Simulation summary

compound & space group & system & functional & remark & result \\
\hline
bixbyite yttria & - & V$_\text{O}$-mediated N$_\text{O}$ diffusion, path: the lowest for long-range travel, charge -1 & DFT-PBEsol & not checked against measurements & E$_{mig}$ 2.09 eV \\
InP (indium(III) phosphide) & - & V$_\text{P}$-mediated As$_\text{P}$ diffusion, path: the lowest for long-range travel, charge -1 & DD-r2SCAN & - & E$_{mig}$ 2.27 eV \\
diffusion of the pair of substitutional Co and a vacancy on Si sites along the (114)[1-10] symmetric tilt grain boundary in C11b WSi2 & - & - & DFT-r2SCAN & not checked against measurements & migration barrier E$_{m}$, [1$\bar{1}$0] direction 2.20 eV; migration barrier E$_{m}$, [22$\bar{1}$] direction 4.26 eV; minimum migration barrier over directions, relative to the bulk value 1.69 eV; migration barrier in the easiest direction minus the bulk's, plus the segregation energy -2.57 eV \\
NbC & Fm-3m & Ag migration by the interstitial mechanism & HSE06 on r2SCAN geometries & not checked against measurements; a hybrid on so coarse a k-mesh is unreliable in a metal & E$_{m}$ (3D) 3.35 eV \\